With DFT-PBE, we obtain for Pd2Si (space group Pnma) a calculated bandgap energy of 0.0 eV. Experimentally, Pd2Si (P-62m) has a band gap of 0 eV (a metal, no gap).

Calculations on In2Al4NP5 (space group Cm) (+1.5% uniaxial deformation along [100]) with DFT-HSE06 yield a calculated bandgap energy of 0.6 eV.

Calculations on RbGeI3 (space group Pm-3m) (keeping the CsGeI3 lattice) with WC yield a calculated bandgap energy of 0.5 eV.

With PW91, we obtain for MoN (space group P63/mmc) (+1% (0001) biaxial strain) a calculated bandgap energy of 0.0 eV. As measured, unstrained MoN (phase not stated) has a band gap of 0 eV (a metal, no gap).